Simulation summary

Crystal & Symmetry & System & Method & Remark & Result \\
\hline
Zr$_3$NiGe$_2$Si$_2$ & Pmm2, No. 25 & at the lattice parameters of Ti$_3$NiGe$_2$Si$_2$ & r2SCAN & - & DOS within ~0.2 eV of E$_F$ 0.343 states/eV per atom \\
NbWFe2Co8 & P-4m2 & +2.25% biaxial strain in the (100) plane, other dimensions held & r2SCAN & - & magnetic moment 1.4 μB/atom \\
ordered Sr$_{0.5}$Ca$_{0.5}$N$_2$ & C2, No. 5 & - & PBEsol & without LO-TO splitting & highest-frequency Γ mode without LO–TO splitting 1591 cm⁻¹ \\
FeCo2PtN & P4/mmm & at 12 GPa & PBEsol & - & a 3.690 Å; c-axis length 3.761 Å; volumetric mass density 12.41 g/cm³; average nearest-neighbor distance 2.005 Å; minimum first-shell distance around Co 1.845 Å; maximum first-shell bond length around cobalt 1.845 Å \\